DFT results

isolated Ru adatom on W(110) with 25% Ge in the top layer / r2SCAN+rVV10 (remark: the added element's arrangement is assumed) / d$_{min}$(adatom–W) at the lowest-energy adsorption site 2.40 Å / adsorption height at the most stable site, measured from the clean surface's topmost atom 1.38 Å / Bader charge at the preferred adsorption site -0.58 e / absolute Hirshfeld spin moment of the adatom at its most stable site 0.00 Bohr magnetons
isolated Ru adatom on Ta(110) with 25% W in the top layer / r2SCAN+rVV10 (remark: the added element's arrangement is assumed) / d$_{min}$(adatom–W) at the lowest-energy adsorption site 2.39 Å / adsorption height at the most stable site, measured from the clean surface's topmost atom 1.67 Å / Bader charge at the preferred adsorption site -0.91 e / absolute Hirshfeld spin moment of the adatom at its most stable site 0.00 Bohr magnetons
single W adatom on a pseudomorphic W monolayer on Mo(110) / r2SCAN+rVV10 (remark: the added element's arrangement is assumed) / d$_{min}$(adatom–W) at the lowest-energy adsorption site 2.45 Å / adsorption height at the most stable site, measured from the clean surface's topmost atom 1.83 Å / Bader charge at the preferred adsorption site -0.20 e / absolute Hirshfeld spin moment of the adatom at its most stable site 0.00 Bohr magnetons